Computed values

Within r²SCAN+U, Rb2UBr5 (space group Pnma) is found to have a number of electrons in occupied 4p states per Rb atom of 6.0, a centre of gravity of the occupied Rb 4p states with respect to the top of the valence band of -11.06 eV, a number of electrons in occupied 6d states per U atom of 1.7, a number of electrons in occupied 5f states per U atom of 3.2, a centre of gravity of the occupied U 5f states with respect to the top of the valence band of -0.16 eV and a number of electrons in occupied 4p states per Br atom of 5.5.
Within r²SCAN+rVV10, C3H4F3NO (space group P21/c, No. 14) is found to have a number of electrons in occupied 2p states per C atom of 2.1, a centre of gravity of the occupied C 2p states with respect to the top of the valence band of -5.97 eV, a number of electrons in occupied 1s states per H atom of 0.6, a centre of gravity of the occupied H 1s states with respect to the top of the valence band of -5.81 eV, a number of electrons in occupied 2p states per O atom of 4.7 and a centre of gravity of the occupied O 2p states with respect to the top of the valence band of -2.50 eV.
AgCa2FeO3Se (space group P4/nmm, No. 129) was studied in r²SCAN, where its number of electrons in occupied 4d states per Ag atom equals 9.8, its centre of gravity of the occupied Ag 4d states with respect to the top of the valence band equals -3.92 eV, its number of electrons in occupied 3d states per Fe atom equals 5.8, its centre of gravity of the occupied Fe 3d states with respect to the top of the valence band equals -4.41 eV, its number of electrons in occupied 2p states per O atom equals 5.3 and its centre of gravity of the occupied O 2p states with respect to the top of the valence band equals -3.46 eV.
InPt2Si2 (space group C2/m, No. 12) was studied in r²SCAN, where its number of electrons in occupied 5d states per Pt atom equals 9.0, its mean energy of the filled platinum 5d states measured from the Fermi level equals -4.59 eV, its number of electrons in occupied 5s states per In atom equals 1.3, its mean energy of the filled indium 5s states measured from the Fermi level equals -5.46 eV, its number of electrons in occupied 5p states per In atom equals 1.8 and its mean energy of the filled indium 5p states measured from the Fermi level equals -4.80 eV.
Within r²SCAN+rVV10, AgBi2S5Y (space group Cmc21, No. 36) is found to have a number of electrons in occupied 4d states per Ag atom of 9.8, a centre of gravity of the occupied Ag 4d states with respect to the top of the valence band of -3.54 eV, a number of electrons in occupied 4d states per Y atom of 1.8, a number of electrons in occupied 6s states per Bi atom of 1.9, a centre of gravity of the occupied Bi 6s states with respect to the top of the valence band of -10.77 eV and a number of electrons in occupied 6p states per Bi atom of 2.2.
Al2As4Eu3 (space group C2/c, No. 15) was studied in r²SCAN+rVV10, where its number of electrons in occupied 5d states per Eu atom equals 1.4, its number of electrons in occupied 4f states per Eu atom equals 6.9, its mean energy of the filled europium 4f states measured from the Fermi level equals -0.39 eV, its number of electrons in occupied 3p states per Al atom equals 1.8, its number of electrons in occupied 4s states per As atom equals 1.4 and its mean energy of the filled arsenic 4s states measured from the Fermi level equals -11.51 eV.
Within r²SCAN, Au4Pt (space group I4/m, No. 87) is found to have a number of electrons in occupied 5d states per Pt atom of 9.3, a mean energy of the filled platinum 5d states measured from the Fermi level of -2.37 eV, a number of electrons in occupied 5d states per Au atom of 9.7 and a mean energy of the filled gold 5d states measured from the Fermi level of -4.27 eV.
Within r²SCAN, GaNb9Pt4 (space group I4/mcm, No. 140) is found to have a number of electrons in occupied 4d states per Nb atom of 4.2, a mean energy of the filled niobium 4d states measured from the Fermi level of -2.19 eV, a number of electrons in occupied 5d states per Pt atom of 8.7, a mean energy of the filled platinum 5d states measured from the Fermi level of -4.44 eV, a number of electrons in occupied 4s states per Ga atom of 1.0 and a mean energy of the filled gallium 4s states measured from the Fermi level of -7.13 eV.
Au3Ca2Si (space group Cm, No. 8) was studied in r²SCAN, where its number of electrons in occupied 5d states per Au atom equals 9.7, its mean energy of the filled gold 5d states measured from the Fermi level equals -4.82 eV, its number of electrons in occupied 3p states per Si atom equals 3.6 and its mean energy of the filled silicon 3p states measured from the Fermi level equals -3.06 eV.
BaCu3Al2 (space group Cmcm) was studied in r²SCAN, where its number of electrons in occupied 5p states per Ba atom equals 6.0, its mean energy of the filled barium 5p states measured from the Fermi level equals -13.70 eV, its number of electrons in occupied 3d states per Cu atom equals 9.8, its mean energy of the filled copper 3d states measured from the Fermi level equals -3.23 eV, its number of electrons in occupied 3p states per Al atom equals 2.9 and its mean energy of the filled aluminum 3p states measured from the Fermi level equals -3.01 eV.
Within r²SCAN, MgCuAu14 (space group P4/mmm) is found to have a number of electrons in occupied 3d states per Cu atom of 9.8, a mean energy of the filled copper 3d states measured from the Fermi level of -2.27 eV, a number of electrons in occupied 5d states per Au atom of 9.8 and a mean energy of the filled gold 5d states measured from the Fermi level of -4.47 eV.
Within r²SCAN+U, La2ScTiO6 (space group P21/c) is found to have a number of electrons in occupied 3d states per Ti atom of 2.1, a centre of gravity of the occupied Ti 3d states with respect to the top of the valence band of -3.54 eV, a number of electrons in occupied 2p states per O atom of 4.9 and a centre of gravity of the occupied O 2p states with respect to the top of the valence band of -4.65 eV.
Pt2RuTa (space group I4/mmm, No. 139) was studied in r²SCAN, where its number of electrons in occupied 5d states per Ta atom equals 3.8, its mean energy of the filled tantalum 5d states measured from the Fermi level equals -3.56 eV, its number of electrons in occupied 4d states per Ru atom equals 7.3, its mean energy of the filled ruthenium 4d states measured from the Fermi level equals -2.75 eV, its number of electrons in occupied 5d states per Pt atom equals 8.8 and its mean energy of the filled platinum 5d states measured from the Fermi level equals -4.25 eV.
Ag2Pd3Se6 (space group C2/m, No. 12) was studied in r²SCAN, where its number of electrons in occupied 4d states per Ag atom equals 9.8, its mean energy of the filled silver 4d states measured from the Fermi level equals -4.19 eV, its number of electrons in occupied 4d states per Pd atom equals 8.8, its mean energy of the filled palladium 4d states measured from the Fermi level equals -3.67 eV, its number of electrons in occupied 4p states per Se atom equals 4.4 and its mean energy of the filled selenium 4p states measured from the Fermi level equals -3.54 eV.
Within r²SCAN+U, CuO7P2Zn (space group P-1, No. 2) is found to have a number of electrons in occupied 2p states per O atom of 5.1 and a centre of gravity of the occupied O 2p states with respect to the top of the valence band of -3.22 eV.
FeRuSi2Y2 (space group P-4m2, No. 115) was studied in r²SCAN, where its number of electrons in occupied 4d states per Y atom equals 2.1, its mean energy of the filled yttrium 4d states measured from the Fermi level equals -2.03 eV, its number of electrons in occupied 3d states per Fe atom equals 6.7, its mean energy of the filled iron 3d states measured from the Fermi level equals -2.78 eV, its number of electrons in occupied 4d states per Ru atom equals 7.5 and its mean energy of the filled ruthenium 4d states measured from the Fermi level equals -2.63 eV.
Within r²SCAN, Ba2Ti3Ta4O18 (space group P21/c) is found to have a number of electrons in occupied 5p states per Ba atom of 5.9, a centre of gravity of the occupied Ba 5p states with respect to the top of the valence band of -10.12 eV, a number of electrons in occupied 3d states per Ti atom of 1.9, a centre of gravity of the occupied Ti 3d states with respect to the top of the valence band of -2.86 eV, a number of electrons in occupied 5d states per Ta atom of 2.3 and a centre of gravity of the occupied Ta 5d states with respect to the top of the valence band of -3.48 eV.
WGaAl4 (space group P6322) was studied in r²SCAN, where its number of electrons in occupied 3p states per Al atom equals 2.0 and its mean energy of the filled aluminum 3p states measured from the Fermi level equals -4.71 eV.
Within r²SCAN, CIrY (space group P42/mmc, No. 131) is found to have a number of electrons in occupied 4d states per Y atom of 1.9, a mean energy of the filled yttrium 4d states measured from the Fermi level of -3.15 eV, a number of electrons in occupied 5d states per Ir atom of 7.6, a mean energy of the filled iridium 5d states measured from the Fermi level of -3.02 eV, a number of electrons in occupied 2p states per C atom of 3.3 and a mean energy of the filled carbon 2p states measured from the Fermi level of -4.02 eV.
Within r²SCAN, Zn2Zr3 (space group P42/mnm, No. 136) is found to have a number of electrons in occupied 4d states per Zr atom of 3.3, a mean energy of the filled zirconium 4d states measured from the Fermi level of -1.24 eV, a number of electrons in occupied 3d states per Zn atom of 9.9 and a mean energy of the filled zinc 3d states measured from the Fermi level of -7.09 eV.
Within r²SCAN, LaY2Ga4 (space group Immm) is found to have a number of electrons in occupied 5d states per La atom of 2.0, a mean energy of the filled lanthanum 5d states measured from the Fermi level of -1.80 eV, a number of electrons in occupied 4f states per La atom of 0.1, a mean energy of the filled lanthanum 4f states measured from the Fermi level of -1.33 eV, a number of electrons in occupied 4d states per Y atom of 1.9 and a mean energy of the filled yttrium 4d states measured from the Fermi level of -1.60 eV.
Within r²SCAN, Ge8IrY4 (space group Pmm2, No. 25) is found to have a number of electrons in occupied 4d states per Y atom of 2.1, a mean energy of the filled yttrium 4d states measured from the Fermi level of -2.49 eV, a number of electrons in occupied 5d states per Ir atom of 8.1, a mean energy of the filled iridium 5d states measured from the Fermi level of -3.30 eV, a number of electrons in occupied 4s states per Ge atom of 1.4 and a mean energy of the filled germanium 4s states measured from the Fermi level of -8.44 eV.
Within r²SCAN, La3Rh2Pd2Sn4 (space group Immm) is found to have a number of electrons in occupied 5d states per La atom of 2.0, a mean energy of the filled lanthanum 5d states measured from the Fermi level of -2.22 eV, a number of electrons in occupied 4f states per La atom of 0.2, a mean energy of the filled lanthanum 4f states measured from the Fermi level of -1.62 eV, a number of electrons in occupied 4d states per Rh atom of 8.4 and a mean energy of the filled rhodium 4d states measured from the Fermi level of -2.54 eV.
Within r²SCAN, Ca2GdO3 (space group P-3m1) is found to have a number of electrons in occupied 5d states per Gd atom of 1.7, a mean energy of the filled gadolinium 5d states measured from the Fermi level of -3.89 eV, a number of electrons in occupied 4f states per Gd atom of 7.1, a mean energy of the filled gadolinium 4f states measured from the Fermi level of -5.77 eV, a number of electrons in occupied 2p states per O atom of 5.2 and a mean energy of the filled oxygen 2p states measured from the Fermi level of -5.53 eV.